- In3Pd2Ni in No. 156: BLYP density of states N(E) averaged over approximately EF ± 0.2 eV 0.484 states/eV per atom